Computed values

- KGeCl3 (P21/m): DFT-HSE06 lattice constant a 5.718 Å, lattice constant b 7.051 Å
- TiCoSi (P-62m), Au substituting for Si (next to 6 Co and 3 Ti), 16.7% Au: DFT-PBEsol (remark: doubtful: the average over energy may be far from the value at the Fermi level itself, and can even change the other way) density of states within about 0.4 eV of the Fermi level 0.766 states/eV per atom
- Mg2ScCu (P4mm, tetragonal): DFT-r2SCAN density of states within about 0.4 eV of the Fermi level 0.542 states/eV per atom
- SrIn5 (P6/mmm): DFT-HSE06 (remark: doubtful) density of states within about 0.4 eV of the Fermi level 0.506 states/eV per atom
- WMo (P4/nmm, tetragonal), (100) surface, 11.1 Å film: optB86b-vdW (remark: doubtful: it includes the strain energy of another functional's geometry) surface energy 3.40 J/m2
- Ba3Ta4O12 (Im-3m, cubic): DFT-r2SCAN lattice constant a 8.090 Å
- CsRbBr2F2 (I4mm), (100) surface, 8.3 Å film: DFT-HSE06 electron affinity 2.41 eV
- LaLuCu2O2Se2 (P4mm), P substituting for Se (site 2 of 2), 1 in 8: DFT-r2SCAN lattice constant a 3.927 Å, lattice constant c 8.771 Å, mean distance from the doped site to its 4 nearest neighbours 2.305 Å, change in volume per atom -0.326 %
- Cu3TaS3Te (R3m, rhombohedral), Mn_Cu defect, 1 in 12: r2SCAN+rVV10 net spin moment of the cell 4 μB, largest spin moment on one atom 3.725 μB
- MgAg2In (Fm-3m), (110) surface, 9.4 Å film: MS-B86bl density of states within about 0.2 eV of the Fermi level 0.282 states/eV per atom
- CaZnPb (P63mc, hexagonal): r2SCAN-L (remark: doubtful: it includes the strain energy of another functional's geometry) formation energy -0.42 eV/atom
- Mg3S2Se (Cc), (010) surface, 12.2 Å film: DFT-HSE06 theoretical band gap 4.00 eV
- Co4Ga (I4/m): DFT-PBEsol formation energy -0.09 eV/atom
- tetragonal perovskite SrHfO3, Re_Hf defect, 1 in 8: DFT-r2SCAN net spin moment of the cell 3 μB
- Sc5HfZn6, (010)-oriented film, about 14 Å thick ({110} on the underlying cubic axes), with Zr for the outermost Sc: DFT-r2SCAN density of states within about 0.2 eV of the Fermi level 0.832 states/eV per atom
- Y4C5 (Pbam, orthorhombic), P_C defect (site 1 of 3), 1 in 20: DFT-r2SCAN substitution energy -1.81 eV